crystal & space group & functional & remark & formation energy [eV/atom] \\
\hline
K2ScRuO6 & No. 225 & LDA & - & -2.15 \\
Pb3SrO4 & No. 65 & MS0 & - & -1.42 \\
Ba4Hf3O10 & No. 139 & MACE-MPA-0+D3(BJ) (machine-learned potential) & - & -3.53 \\
BaSrTiSe4 & No. 11 & PET-OMat-S (machine-learned potential) & - & -1.66 \\
ordered In0.4Sc0.6N & No. 12 & optB86b-vdW & doubtful: it includes the strain energy of another functional's geometry & -1.21 \\
Y2ScInO & No. 123 & HSE06 & - & -1.51 \\
Hf8Rh2AgAu & No. 139 & PBEsol & - & -0.45 \\
Ba2AlTaO6 & No. 225 & SevenNet-l3i5 (machine-learned potential) & - & -2.99 \\